Simulation summary

| Formula | Space group | Method | a-axis lattice thermal conductivity at 300 K (r2SCAN, phonon BTE) [W/(m K)] | Lattice contribution to the thermal conductivity along b at 300 K (Boltzmann transport, r2SCAN meta-GGA) [W/(m K)] | c-axis lattice thermal conductivity at 300 K from the Boltzmann transport equation with r2SCAN [W/(m K)] | Phonon mean free path at which the normalized cumulative κL reaches 0.5 (BTE with r2SCAN, T = 300 K) [nm] | κL (avg., isotopically pure, 300 K, r2SCAN-BTE) [W/(m K)] | Four-phonon scattering rate of heat-carrying phonons normalized to their total rate at 300 K (Boltzmann equation, r2SCAN functional) [%] |
|---|---|---|---|---|---|---|---|---|
| orthorhombic MgGeN2 | Pna21, orthorhombic | DFT (r2SCAN) | 62.58 | 66.05 | 67.57 | 279.9 | 72.27 | 2.0 |